{"formula": "zinc-blende Ge0.5Si0.5", "case": "Mg_Si, ordered cell, defect charge -2, scattering by free carriers not included", "xc": "HSE06 (partly with r2SCAN force constants) + T-matrix and Boltzmann transport", "remark": "the same calculation in r2SCAN missed its lab check on dopants that give free carriers; the change in the bonds probably reaches beyond the atoms calculated; the real, disordered material conducts heat much less well", "phonon thermal conductivity at 300 K and a defect density of 1 × 10¹⁷ cm⁻³ [W m⁻¹ K⁻¹]": 132, "phonon heat conductivity for 1 × 10¹⁸ defects per cubic centimetre at 300 K [W m⁻¹ K⁻¹]": 127, "phononic thermal conductivity at 300 K with 1 × 10¹⁹ defects per cubic centimetre [W m⁻¹ K⁻¹]": 99.8, "κ_L at 300 K with 1 × 10²⁰ defects/cm³ [W m⁻¹ K⁻¹]": 51.3, "lattice thermal conductivity κ_L (300 K, 1e21 defects/cm³) [W m⁻¹ K⁻¹]": 18.8}
{"formula": "near-interface oxygen vacancy in a-La2O3/a-SiO2", "case": "0.5 Å into the amorphous La2O3 from interface 1, total charge +2, reaction: H in the O vacancy + H on a nearby anion → the vacancy + H2", "xc": "r2SCAN meta-GGA", "remark": "one path at one site in one model; more than one step, with one saddle converged; not checked against measurements", "E_a (forward) [eV]": 3.47}
{"formula": "SiH2I2 on 4H-SiC(0001) terminated by one OH group per surface Si atom", "case": "undissociated, 1.02 molecules/nm²", "xc": "r2SCAN+rVV10", "remark": "an idealized termination", "net Bader charge of the adsorbate [e]": 0.04, "vacuum level shift ΔE_vac due to adsorption [eV]": -0.04}
{"formula": "Co(0001) with 0.25 ML of adsorbed S", "xc": "r2SCAN+rVV10", "remark": "the added element's arrangement is assumed", "vacuum work function [eV]": 5.56}
{"formula": "TiN(001)/monoclinic HfO2(010)/TiN(001) capacitor with excess oxygen (3.7 atoms/nm²)", "case": "O atom (bonded to 1 Ti at 1.98 Å and 2 Hf at 2.05 to 2.20 Å; 2.0 Å into the monoclinic HfO2(010) from the electrode's outer plane) in a stack", "xc": "r2SCAN ΔSCF", "remark": "atoms' shifts narrowly missed their lab check; one small model of the interface; the oxide's binding energies are probably too high", "O 1s CEBE (zero at E_F, scale calibrated to one measured line) [eV]": 530.40}
{"formula": "Al(CH3)Cl2* → AlCl2* + CH3* on Al-terminated RuAl(100)", "xc": "harmonic transition-state theory on rev-vdW-DF2", "remark": "this method missed its lab check on barriers", "log10 of the rate constant of the forward reaction in s⁻¹ at 200 °C": 2.3, "log10 of the rate constant of the forward reaction in s⁻¹ at 300 °C": 4.2, "log10 of the rate constant of the forward reaction in s⁻¹ at 400 °C": 5.5, "log10 of the reverse reaction rate per site in s⁻¹ at unit coverages and 300 °C": 9.5, "log10 of the fraction of gas-phase collisions with the surface that lead to reaction at 300 °C": 0.0}
{"formula": "low-density amorphous structure of InGaZnO4 at 4.75 grams per cubic centimetre", "case": "Ga atom (bonded to 4 O at 1.81 to 1.94 Å) (the lower in coupling of 2 such), defect-free, melt-quenched sample 1", "xc": "HSE06 on r2SCAN geometries", "remark": "such values missed their lab check; a learned potential made the glass; the sign means little, as η is near 1", "NQCC C_Q for Ga-71 [MHz]": -22.5}
{"formula": "gas-phase dissociation Rh(acac)(chd) → Rh(chd) + acac", "case": "acac: acetylacetonato, chd: 1,3-cyclohexadiene", "xc": "ωB97M-V//ωB97X-D3(BJ)", "remark": "not checked against measurements", "BDE at 0 K [eV]": 4.41}